CoCl2(10-14), reaction Co(OCH3)* + Cl* → Co vacancy + CoCl(OCH3)(g) at a top Co atom (originally bonded to 5 Cl), 1.49 nm² supercell | HSE06-D3(BJ)//r2SCAN+rVV10 (remark: not checked against measurements) | energy cost of releasing the etch product from the surface into the gas phase 3.25 eV
second intermediate in the aqueous cleavage of the Ga-N bond of Ga(OH)2(H2O)-NHGa(OH)2(H2O) (a cluster model of GaN) by oxalic acid, 3 further explicit waters, etchant at 1 mol/L, a path on which the metal first binds the new group; at this point: with the bond whole and a new group other than water on the metal | ωB97M-V/SMD//B3LYP-D4 | WBI(Ga–N_leaving) 0.56 | IAO charge on the central Ga atom 1.37 e | q_IAO(leaving N) -0.95 e
bare W(110) slab, reaction Hf(NEtMe)4 → Hf(NEtMe)3* + NEtMe* (Hf(NEtMe)4 = tetrakis(ethylmethylamido)hafnium) at a full inhibitor layer of butanethiol (bound by BuSH → C4H9* + S* + ½ H2; 2.7 per nm²), surface cell area 1.48 nm² | rev-vdW-DF2//r2SCAN+rVV10 (remark: not checked against measurements; its electronic state is in doubt; the inhibitors move aside, over an unknown barrier) | activation energy from the adsorbed state 2.36 eV
amorphous InGaZnO4 of low density (4.75 g/cm³), O atom (bonded to 2 In and 1 Ga; 3.12 Å from the defect) at an O vacancy (charge 0; the missing O was bonded to 1 In, 1 Ga and 1 Zn; nearest metals In at 1.7 Å, Ga at 1.7 Å, Zn at 2.4 Å, Ga at 3.0 Å and Zn at 3.7 Å) | HSE06 on r2SCAN geometries (remark: such values missed their lab check; a learned potential made the glass; the sign means little, as η is near 1) | NQCC C_Q for ¹⁷O -5.10 MHz
Rh(111) (clean surface), C atom (bonded to 3 H and C) of intact adsorbed acetic acid, surface coverage 1.01 nm⁻² | RPBE ΔSCF on r2SCAN+rVV10 geometries (remark: the hole is probably overscreened in this small cell; a charge-transfer final state, so the main line may lie higher) | EB(C 1s) (EF = 0, calibrated to one experimental line) 285.89 eV
Mn in the Σ = 5 (310) symmetric tilt boundary of fcc Cu, tilt axis [001], solute concentration per unit boundary area: 1.24 nm⁻² | r2SCAN meta-GGA (remark: this method missed its lab check) | minimum segregation energy over all sites, relative to the most stable bulk Cu site (negative if bound) -0.56 eV
Al/Rh-terminated (110) face of RhAl with one nickel atom substituted at a top-layer aluminum site | RPBE on rescaled rev-vdW-DF2 geometries (remark: the same calculation in rev-vdW-DF2 missed its lab check on pure metals) | substitution energy relative to bulk Al and ferromagnetic bulk Ni 2.11 eV | E_segr from a like site at 4.3 Å depth to this site (negative if exothermic) 0.01 eV
m-zirconium dioxide, Si_Zr-O_i pair, charge state 0 | r2SCAN meta-GGA | QTAIM charge of a single O atom 2.9 Å away from the defect centre -1.32 e | QTAIM charge of a single O atom 3.2 Å away from the defect centre -1.30 e | mean Bader charge per atom for 2 Zr atoms lying 3.2 Å from the defect center 2.66 e | Bader charge of one O atom 3.4 Å from the defect center (lower value of the 2 types at that distance) -1.36 e | Bader charge on a single O atom at 3.4 Å from the defect centre, the higher of 2 distinct values there -1.29 e | QTAIM charge of a single Zr atom 3.6 Å away from the defect centre 2.65 e
formation of Al(N(CH3)2)3I* and Cu* from Al(N(CH3)2)3* and CuI* on the Al-terminated (001) facet of θ-phase CuAl2 | harmonic transition-state theory on RPBE//rev-vdW-DF2 (remark: the saddle is only one stage's, and another may be higher; DFT didn't follow the whole path) | log₁₀(k1/s⁻¹), forward step, per site with θ = 1 for each adsorbed reactant, T = 200 °C -3.5 | log₁₀(k1/s⁻¹), forward step, per site with θ = 1 for each adsorbed reactant, T = 300 °C -0.9 | log₁₀(k1/s⁻¹), forward step, per site with θ = 1 for each adsorbed reactant, T = 400 °C 1.0
gaseous Hf(SiH3)(OMe)3, name: trimethoxo(silyl)hafnium | B2GP-PLYP-D3(BJ)//ωB97X-D3(BJ) (remark: not checked against measurements; the ion is at best metastable; a dipole-bound anion wouldn't show in this basis) | EA_adiab -0.31 eV
face-centered cubic cobalt, Cr_Co | RPBE (remark: this method missed its lab check) | one third of the trace of the isotropic elastic dipole tensor, Tr(P)/3 (positive if the defect expands the lattice) 0.8 eV
the reaction Ru(PF2)2* → Ru(PF2)* + PF2* on Ru(0001) | r2SCAN+rVV10//rev-vdW-DF2 (remark: the same calculation in rev-vdW-DF2 missed its lab check; the saddle has no imaginary mode on a rigid slab) | activation energy (Ea) relative to the adsorbed reactant state 0.26 eV